Computed values

We ran r2SCAN on the 14 O atoms (those within 4 Å of the defect) at an O vacancy holding one H (charge -1; as H on metal; the missing O was bonded to 1 In, 1 Ga and 2 Zn; nearest metals Ga at 1.5 Å, Zn at 1.9 Å, In at 2.0 Å, Zn at 2.7 Å and Zn at 2.8 Å) in amorphous oxide with a metal composition of In:Ga:Zn = 5:1:6 (remark: not checked against measurements; a learned potential made the glass; it may ionize in a larger cell; metals trap two of the electrons, and in HSE06 such forms are almost never as stable as charge +1; without the cell's charged background, about 0.2 eV higher per unit of positive charge) and found that its average initial-state O 1s core-level binding energy shift relative to the same atoms in the defect-free structure is -0.03 eV.

We ran r2SCAN on the 16 O atoms (those within 4 Å of the defect) at an O vacancy holding two H (charge 0; as two H on metals; the missing O was bonded to 3 Ga; nearest metals Ga at 1.9 Å, Ga at 2.1 Å, Ga at 2.6 Å, Ga at 3.0 Å and Ga at 3.4 Å) in amorphous gallium zinc oxide with an atomic Ga:Zn ratio of 5:1 (remark: not checked against measurements; a learned potential made the glass) and found that its average initial-state O 1s core-level binding energy shift relative to the same atoms in the defect-free structure is 0.01 eV.

When the 16 O atoms (those within 4 Å of the defect) at an O vacancy holding two H (charge 0; as two H on metals; the missing O was bonded to 4 In; nearest metals In at 2.2 Å, In at 2.3 Å, In at 2.4 Å, In at 2.8 Å and Zn at 3.0 Å) in amorphous oxide with a metal composition of In:Ga:Zn = 2:1:3 is calculated with r2SCAN (remark: not checked against measurements; a learned potential made the glass), the average initial-state O 1s core-level binding energy shift relative to the same atoms in the defect-free structure is 0.14 eV.

When the 12 O atoms (those within 4 Å of the defect) at an O vacancy holding one H (charge +1; as H on metal; the missing O was bonded to 1 In, 1 Ga and 1 Zn; nearest metals Ga at 1.9 Å, In at 2.2 Å, Zn at 2.2 Å, Ga at 3.4 Å and Ga at 3.6 Å) in amorphous oxide with a metal composition of In:Ga:Zn = 1:4:1 is calculated with r2SCAN (remark: not checked against measurements; a learned potential made the glass; without the cell's charged background, about 0.2 eV higher per unit of positive charge), the average initial-state O 1s core-level binding energy shift relative to the same atoms in the defect-free structure is 0.22 eV.

We ran r2SCAN on the 14 O atoms (those within 4 Å of the defect) at an O vacancy (charge 0; the missing O was bonded to 2 In and 1 Ga; nearest metals In at 1.6 Å, Ga at 1.8 Å, In at 2.7 Å, Ga at 3.0 Å and Ga at 3.3 Å) in amorphous indium gallium oxide with an atomic In:Ga ratio of 1:2 (remark: not checked against measurements; a learned potential made the glass) and found that its average initial-state O 1s core-level binding energy shift relative to the same atoms in the defect-free structure is -0.07 eV.

We ran r2SCAN on the 13 O atoms (those within 4 Å of the defect) at an O vacancy (charge 0; the missing O was bonded to 2 Ga and 2 Zn; nearest metals Zn at 1.5 Å, Ga at 1.5 Å, Zn at 2.3 Å, Ga at 2.3 Å and Ga at 3.5 Å) in amorphous oxide with a metal composition of In:Ga:Zn = 1:3:2 (remark: not checked against measurements; a learned potential made the glass) and found that its average initial-state O 1s core-level binding energy shift relative to the same atoms in the defect-free structure is -0.04 eV.

When the 13 O atoms (those within 4 Å of the defect) at an O vacancy (charge 0; the missing O was bonded to 2 In and 1 Zn; nearest metals Zn at 1.6 Å, In at 1.7 Å, In at 1.8 Å, In at 3.3 Å and Zn at 3.6 Å) in amorphous In-Zn oxide (In:Zn = 1:2) is calculated with r2SCAN (remark: not checked against measurements; a learned potential made the glass), the average initial-state O 1s core-level binding energy shift relative to the same atoms in the defect-free structure is 0.06 eV.

When the 14 O atoms (those within 4 Å of the defect) at an O vacancy holding one H (charge +1; as H on metal; the missing O was bonded to 3 In and 1 Zn; nearest metals In at 2.3 Å, In at 2.4 Å, In at 2.4 Å, Zn at 2.7 Å and In at 2.9 Å) in amorphous indium zinc oxide with an atomic In:Zn ratio of 2:1 is calculated with r2SCAN (remark: not checked against measurements; a learned potential made the glass; the structure isn't a minimum in HSE06; includes a lasting rearrangement of the glass; without the cell's charged background, about 0.2 eV higher per unit of positive charge), the average initial-state O 1s core-level binding energy shift relative to the same atoms in the defect-free structure is -0.17 eV.

We ran r2SCAN on the 102 O atoms in amorphous indium zinc oxide with an atomic In:Zn ratio of 5:1 (melt-quench model no. 3, without defects) (remark: not checked against measurements; a learned potential made the glass) and found that its mean O 1s core-level binding-energy shift in the initial-state approximation for the 7 sites coordinated by 2 In and 1 Zn, referenced to the mean of all O sites is -0.27 eV, its mean O 1s core-level binding-energy shift in the initial-state approximation for the 6 sites coordinated by 2 In and 2 Zn, referenced to the mean of all O sites is 0.04 eV, its average initial-state chemical shift in O 1s binding energy for the 19 sites that are 3-fold coordinated by indium, referenced to the mean over all oxygen sites is -0.28 eV, its mean O 1s core-level binding-energy shift in the initial-state approximation for the 16 sites coordinated by 3 In and 1 Zn, referenced to the mean of all O sites is 0.18 eV, its average initial-state chemical shift in O 1s binding energy for the 47 sites that are 4-fold coordinated by indium, referenced to the mean over all oxygen sites is 0.08 eV and its mean O 1s core-level binding-energy shift in the initial-state approximation for the 4 sites coordinated by 1 In and 3 Zn, referenced to the mean of all O sites is 0.18 eV.

We ran r2SCAN on the 17 O atoms (those within 4 Å of the defect) at an O vacancy holding one H (charge -1; as H on metal; the missing O was bonded to 1 In, 2 Ga and 1 Zn; nearest metals Ga at 1.8 Å, In at 1.9 Å, Ga at 2.3 Å, Zn at 2.3 Å and Ga at 3.5 Å) in amorphous In-Ga-Zn oxide (In:Ga:Zn = 3:2:1) (remark: not checked against measurements; a learned potential made the glass; metals trap two of the electrons, and in HSE06 such forms are almost never as stable as charge +1; without the cell's charged background, about 0.2 eV higher per unit of positive charge) and found that its average initial-state O 1s core-level binding energy shift relative to the same atoms in the defect-free structure is -0.03 eV.

When the 10 non-hydroxyl O atoms (those within 4 Å of the defect) at interstitial H (charge -1; as a hydroxyl; nearest metals Ga at 2.4 Å, Ga at 2.5 Å, Zn at 2.8 Å, Ga at 2.8 Å and Zn at 3.3 Å) in amorphous gallium zinc oxide with an atomic Ga:Zn ratio of 1:2 is calculated with r2SCAN (remark: not checked against measurements; a learned potential made the glass; it may ionize in a larger cell; metals trap two of the electrons, and in HSE06 such forms are almost never as stable as charge +1; includes a lasting rearrangement of the glass; without the cell's charged background, about 0.2 eV higher per unit of positive charge), the average initial-state O 1s core-level binding energy shift relative to the same atoms in the defect-free structure is 0.10 eV.

We ran r2SCAN on the 12 O atoms (those within 4 Å of the defect) at an O vacancy holding one H (charge +1; as H on metal; the missing O was bonded to 1 Ga and 2 Zn; nearest metals Zn at 1.7 Å, Zn at 1.9 Å, Ga at 2.4 Å, Zn at 2.8 Å and Zn at 2.8 Å) in amorphous gallium zinc oxide with an atomic Ga:Zn ratio of 1:5 (remark: not checked against measurements; a learned potential made the glass; without the cell's charged background, about 0.2 eV higher per unit of positive charge) and found that its average initial-state O 1s core-level binding energy shift relative to the same atoms in the defect-free structure is 0.16 eV.